Computed values

r2SCAN gives LiScNbCoCu₂Al₃ [Pm, no. 6] a mean atomic volume of 15 Å³ per atom.
r2SCAN predicts that Co6Al [R-3] has a mean atomic volume of 11 Å³ per atom.